{"formula": "TiO", "case": "film with its surfaces parallel to the (11-20) planes, thickness t ≈ 8 Å", "xc": "PBEsol", "near-Fermi-level density of states (DOS, window half-width ≈ 0.2 eV) [states/eV per atom]": 0.757}
{"formula": "TiIrO4", "sg": "Cmmm", "case": "(100) surface, 6.4 Å film", "xc": "PBE", "near-Fermi-level density of states (DOS, window half-width ≈ 0.2 eV) [states/eV per atom]": 0.500}
{"formula": "half-Heusler MnNiAs", "xc": "LDA", "near-Fermi-level density of states (DOS, window half-width ≈ 0.2 eV) [states/eV per atom]": 0.279, "average band velocity magnitude at E_F [10⁵ m/s]": 6.349, "electron spin polarization in an energy window around E_F [%]": 99.52, "largest atomic spin magnetic moment [Bohr magnetons]": 3.702}
{"formula": "Fe3Ni2", "sg": "I4/mmm", "case": "(110) surface, 7.1 Å film", "xc": "r2SCAN", "near-Fermi-level density of states (DOS, window half-width ≈ 0.2 eV) [states/eV per atom]": 0.986, "electron spin polarization in an energy window around E_F [%]": -69.86, "largest atomic spin magnetic moment [Bohr magnetons]": 3.166}
{"formula": "NiAs-type SnCu", "sg": "P63/mmc", "case": "(10-10) surface, 3.5 Å film", "xc": "LDA", "near-Fermi-level density of states (DOS, window half-width ≈ 0.2 eV) [states/eV per atom]": 0.509}
{"formula": "Y2BiO2", "sg": "I4/mmm, #139", "case": "(101) slab, 11.1-Å-thick slab", "xc": "r2SCAN", "remark": "doubtful", "near-Fermi-level density of states (DOS, window half-width ≈ 0.2 eV) [states/eV per atom]": 0.102}
{"formula": "TaNb", "sg": "Cmme, #67", "case": "(010) slab, 7.0-Å-thick slab", "xc": "PW91", "near-Fermi-level density of states (DOS, window half-width ≈ 0.2 eV) [states/eV per atom]": 1.429}
{"formula": "rock salt ZrC", "case": "(001) slab, 9.3-Å-thick slab", "xc": "r2SCAN", "near-Fermi-level density of states (DOS, window half-width ≈ 0.2 eV) [states/eV per atom]": 0.141}
{"formula": "TaSi2", "sg": "I4/mmm, #139", "case": "(001) slab, 16.3-Å-thick slab", "xc": "PBEsol", "near-Fermi-level density of states (DOS, window half-width ≈ 0.2 eV) [states/eV per atom]": 0.300}
{"formula": "NaTl", "sg": "Pm-3m, #221", "case": "(110) slab, 16.3-Å-thick slab", "xc": "PBE", "near-Fermi-level density of states (DOS, window half-width ≈ 0.2 eV) [states/eV per atom]": 0.538}
{"formula": "CoNiSi4", "sg": "R-3m, #166", "case": "(11-20) slab, 3.8-Å-thick slab", "xc": "r2SCAN", "remark": "doubtful", "near-Fermi-level density of states (DOS, window half-width ≈ 0.2 eV) [states/eV per atom]": 0.448}
{"formula": "YZrPt2", "sg": "Amm2, #38", "xc": "PW91", "near-Fermi-level density of states (DOS, window half-width ≈ 0.2 eV) [states/eV per atom]": 0.678, "average band velocity magnitude at E_F [10⁵ m/s]": 3.996}
{"formula": "bcc Fe", "xc": "PBEsol", "near-Fermi-level density of states (DOS, window half-width ≈ 0.2 eV) [states/eV per atom]": 0.948, "average band velocity magnitude at E_F [10⁵ m/s]": 4.168, "electron spin polarization in an energy window around E_F [%]": 44.40, "largest atomic spin magnetic moment [Bohr magnetons]": 2.071, "observed": "ordered moment = 2.22 μB (bcc, for Fe, polarised neutron diffraction)"}
{"formula": "MnP-type NiSi", "sg": "Pnma", "case": "(001) surface, 11.2 Å film", "xc": "vdW-DF-C09", "near-Fermi-level density of states (DOS, window half-width ≈ 0.2 eV) [states/eV per atom]": 0.385}
{"formula": "L12 Fe3Pt", "sg": "Pm-3m, #221", "xc": "LDA (VWN)", "near-Fermi-level density of states (DOS, window half-width ≈ 0.2 eV) [states/eV per atom]": 1.215, "average band velocity magnitude at E_F [10⁵ m/s]": 3.040, "electron spin polarization in an energy window around E_F [%]": -44.46, "largest atomic spin magnetic moment [Bohr magnetons]": 2.650, "observed": "ordered moment = 2.7 μB (ordered fcc, for Fe)"}
{"formula": "rhombohedral Sb", "case": "(0001) slab, 14.7-Å-thick slab", "xc": "PBE+D4", "near-Fermi-level density of states (DOS, window half-width ≈ 0.2 eV) [states/eV per atom]": 0.107}
{"formula": "CuGaTe2", "sg": "R-3m, #166", "case": "(11-20) slab, 6.1-Å-thick slab", "xc": "PBE", "near-Fermi-level density of states (DOS, window half-width ≈ 0.2 eV) [states/eV per atom]": 0.709}
{"formula": "CoAl", "case": "film with its surfaces parallel to the (110) planes, t ≈ 8 Å, outermost Al atoms replaced with Ge", "xc": "RPBE", "near-Fermi-level density of states (DOS, window half-width ≈ 0.2 eV) [states/eV per atom]": 0.626}
{"formula": "Ni3Ga2Sb2", "sg": "C2/m, #12", "xc": "PBE", "near-Fermi-level density of states (DOS, window half-width ≈ 0.2 eV) [states/eV per atom]": 0.468}
{"formula": "Na2Au3", "sg": "Immm", "xc": "PBE", "near-Fermi-level density of states (DOS, window half-width ≈ 0.2 eV) [states/eV per atom]": 0.234, "G_H [GPa]": 13.82, "E_VRH [GPa]": 37.42}
{"formula": "TaGeSi", "sg": "Fdd2, #43", "xc": "LDA", "near-Fermi-level density of states (DOS, window half-width ≈ 0.2 eV) [states/eV per atom]": 0.353}
{"formula": "rock salt HfN", "case": "(001) slab, 6.7-Å-thick slab", "xc": "PW91", "near-Fermi-level density of states (DOS, window half-width ≈ 0.2 eV) [states/eV per atom]": 0.329}
{"formula": "LaOs2Si2", "sg": "I4/mmm, #139", "case": "(100) slab, 4.2-Å-thick slab", "xc": "PBEsol", "near-Fermi-level density of states (DOS, window half-width ≈ 0.2 eV) [states/eV per atom]": 1.065}
{"formula": "RuPb2", "sg": "P42/mnm, #136", "case": "(100) slab, 16.8-Å-thick slab", "xc": "PBE", "remark": "doubtful", "near-Fermi-level density of states (DOS, window half-width ≈ 0.2 eV) [states/eV per atom]": 0.425}
{"formula": "body-centered cubic Au", "case": "(111) slab, 8.6-Å-thick slab", "xc": "PBE", "near-Fermi-level density of states (DOS, window half-width ≈ 0.2 eV) [states/eV per atom]": 0.390}
{"formula": "eta-AuSn4", "sg": "Ccce, #68", "xc": "vdW-DF", "near-Fermi-level density of states (DOS, window half-width ≈ 0.2 eV) [states/eV per atom]": 0.519}
{"formula": "NbN", "case": "film with its surfaces parallel to the (10-10) planes, thickness t ≈ 10 Å", "xc": "LDA", "near-Fermi-level density of states (DOS, window half-width ≈ 0.2 eV) [states/eV per atom]": 0.536}
{"formula": "CsK", "sg": "P4/mmm", "case": "(101) surface, 11.7 Å film", "xc": "PBEsol", "near-Fermi-level density of states (DOS, window half-width ≈ 0.2 eV) [states/eV per atom]": 0.934}
{"formula": "YNi2Si2", "sg": "I4/mmm, #139", "case": "(100) slab, 7.8-Å-thick slab", "xc": "PBEsol", "near-Fermi-level density of states (DOS, window half-width ≈ 0.2 eV) [states/eV per atom]": 0.648}
{"formula": "PdSe2", "sg": "Pa-3", "case": "(010) surface, 12.5 Å film", "xc": "PBE", "remark": "doubtful", "near-Fermi-level density of states (DOS, window half-width ≈ 0.2 eV) [states/eV per atom]": 0.489}
{"formula": "NaYBi", "sg": "I4/mmm, #139", "case": "(100) slab, 9.0-Å-thick slab", "xc": "WC", "near-Fermi-level density of states (DOS, window half-width ≈ 0.2 eV) [states/eV per atom]": 0.807}
{"formula": "AuAg", "sg": "Pmmn, #59", "case": "(010) slab, 6.1-Å-thick slab", "xc": "PBE+D3(BJ)", "near-Fermi-level density of states (DOS, window half-width ≈ 0.2 eV) [states/eV per atom]": 0.350}